DFT results

According to transition-state theory on HSE06-D3(BJ)//r²SCAN+rVV10, the reaction [C2H2N3]* + HfCp(NMe2)3 → NMe2* + [C2H2N3]Hf(C5H5)(NMe2)2 (HfCp(NMe2)3 = (cyclopentadienyl)tris(dimethylamido)hafnium) at a full inhibitor layer of 1,2,4-triazole (bound by triazole + NH2* → C2H2N3* + NH3; 3.4 per nm²) on amorphous Si3N4 with 4.3 NH2 and 4.3 NH per nm² (1.16 nm² cell, gas at 10 Pa) (remark: not checked against measurements; from a constrained structure, not a true saddle; its edge-sharing tetrahedra may be unusually reactive; one patch of a glass that a learned potential made; the separated products may be too high; the slab has a lower form; with estimated vibrations) has a lg(r_net / s⁻¹) per site, competing pathways excluded, T = 150 °C of -8.0, a lg(r_net / s⁻¹) per site, competing pathways excluded, T = 250 °C of -7.2 and a lg(r_net / s⁻¹) per site, competing pathways excluded, T = 350 °C of -6.7.

According to r²SCAN+rVV10, the etch step (*O)3SiF + HF(g) → (*O)2SiF2 + *OH (HF breaking the Si-O back bond, with a neighbouring group of the surface as the proton's relay) on hydroxylated α-cristobalite SiO2(101) with 4.9 single silanols per nm² (in-plane supercell area: 1.63 nm2) has a lower bound on the imaginary-mode wavenumber of the transition state of 89 cm^-1.

At the transition-state theory with Eckart tunneling on r²SCAN-D4//ωB97X-D3(BJ) level, the gas-phase oxidative addition W(CO)5 + SiH2Cl2 → WH(SiHCl2)(CO)5 (remark: the same calculation in ωB97M-V missed its lab check on rates; overstated, as the saddle lies below the reactants; may be far slower at low pressure) shows a log10 k_HPL at 100 °C (k in cm³/molecule/s) of -11.9, a log10 k_HPL at 200 °C (k in cm³/molecule/s) of -12.5, a log10 k_HPL at 300 °C (k in cm³/molecule/s) of -13.0 and a log10 k_HPL at 400 °C (k in cm³/molecule/s) of -13.2.

At the DFT (r2SCAN) level, a Rh dopant on a Ga site in monoclinic GaInO4Zn (P2/m) (ordered-cation model, N↑ − N↓ equivalent to 0 μB at q = +2 and 1 μB at q = +1) (remark: a lower electronic state was found; one charge would lose its carrier to a band; such energies were too low in their lab check) shows a vertical photoluminescence energy for electron capture at charge +2 of 0.89 eV and a vertical absorption energy for exciting a valence band electron to the defect at charge +2 of 0.90 eV.

According to r²SCAN+rVV10, the band of the bend of SiH bonded to two Cl and Si (the higher in wavenumber of 2 such; one mode per cell) at the reacting site after the step SiH2Cl2(g) → SiHCl2* + H* (at two bonded surface atoms (bare Si and bare Si)) on otherwise H-covered Si(110) (1.3 nm² cell) (remark: the product may have lower forms) has a vibrational frequency in the harmonic approximation of 795 cm^-1 and a harmonic wavenumber ν̃ of the deuterated analogue (D instead of H) of 584 cm^-1.

According to r²SCAN+rVV10, a freestanding HfO2 membrane with (101) faces and 3 cation layers, derived from the tetragonal P42/nmc polymorph (top and bottom surfaces each with 4 H2O added per 45 Å², Miller indices of the 3.6 × 3.6 × 5.2 Å cell) (remark: this method missed its lab check; it may have no barrier to the lower form; only metastable) has a surface energy σ (mean of both faces, relative to the crystal and free H2O at 0 K) of -0.29 J/m^2 and a ΔE per adsorbed H2O with respect to the clean film (negative when adsorption is favored) of -1.281 eV.

At the r²SCAN+rVV10 level, a free-standing (101) film of 8 cation layers cut from polar orthorhombic (Pca21) ZrO2 (polar axis c, at -1.5% biaxial strain, with 1 × (OH⁻ added on the positive face and H⁺ added on the negative face) per 36 Å² cell) (remark: not checked against measurements) shows an avg. cation Bader charge, cation layer no. 1 from positive polar face of 2.61 e, an avg. cation Bader charge, cation layer no. 2 from positive polar face of 2.66 e, an avg. cation Bader charge, cation layer no. 3 from positive polar face of 2.68 e, an avg. cation Bader charge, cation layer no. 4 from positive polar face of 2.68 e, an avg. cation Bader charge, cation layer no. 5 from positive polar face of 2.68 e and an avg. cation Bader charge, cation layer no. 6 from positive polar face of 2.68 e.

At the ωB97M-V//ωB97X-D3(BJ) level, gaseous TeCl2 (name: tellurium dichloride) (remark: not checked against measurements) shows a vertical IE of 8.88 eV, an adiabatic ionization energy of 8.81 eV, an electron affinity (vertical) of 0.86 eV and a negative-ion vertical detachment energy of 3.82 eV.

At the DFT (r2SCAN) level, an O atom (bonded to 2 Ga and 1 Zn; 3.49 Å from the defect) at interstitial H (charge -1; as a hydroxyl; nearest metals Ga at 2.5 Å, Ga at 2.5 Å, Zn at 2.9 Å, Ga at 3.0 Å and Ga at 3.2 Å) in amorphous Ga-Zn oxide (Ga:Zn = 2:1) (remark: not checked against measurements; a learned potential made the glass; metals trap two of the electrons, and in HSE06 such forms are almost never as stable as charge +1; includes a lasting rearrangement of the glass; without the cell's charged background, about 0.2 eV higher per unit of positive charge; with the core hole its sign may differ) shows an O 1s XPS binding energy shift (initial-state approximation) referenced to the mean of all O sites in the defect-free film of -0.76 eV and an O 1s binding energy shift without final-state effects, relative to the same atom in the absence of the defect of 0.19 eV.

According to RPBE on rescaled r²SCAN geometries, an unsupported (001) film with a thickness of 0.84 nm, made of orthorhombic NiSi (Pnma) (conduction along [100] at 300 K, slab of 12 atomic layers cleaved to leave Si 0.59 Å above the underlying Ni plane on each face, ordered array of 5.9 Cl adatoms per nm² on the upper face) (remark: not checked against measurements) has a ballistic conductance per unit width G/W of 4.35 G₀/nm, a ballistic conductance per unit cross-sectional area of 0.397 ×10¹⁵ S/m², a specific ballistic conductance (G/A) divided by its bulk value of 0.624 and a conductivity relative to bulk at the same constant relaxation time of 0.316.

At the r²SCAN+rVV10 on rescaled PBEsol geometries level, the step along [0001] on the (10-10) surface of Ru (P63/mmc) (unreconstructed, terrace ending in a close pair of planes, one layer high, from the vicinal (4-1-30) surface with terraces 9.4 Å wide, lowest-energy edge termination in PBEsol, whose least coordinated atom is Ru with 7 neighbours) (remark: run without spin, though a magnetic state lies lower; such dipoles came out smaller than the few measured ones) shows a step-edge dipole p_step per unit cell along the step (positive if the work function drops) of 0.230 D.

At the DFT (r2SCAN) level, the B_i-C_i defect pair in cubic Cu (Fm-3m) (supercell with 108 lattice sites) (remark: not checked against measurements; the lone B has another site of nearly the same energy; only an order of magnitude, with no vibrational entropy) shows a common logarithm of the equilibrium pair formation constant at 100 °C (pairs over the product of unbound solutes, each normalised per host atom, at infinite dilution) of 5.2 and a common logarithm of the equilibrium pair formation constant at 400 °C (pairs over the product of unbound solutes, each normalised per host atom, at infinite dilution) of 3.4.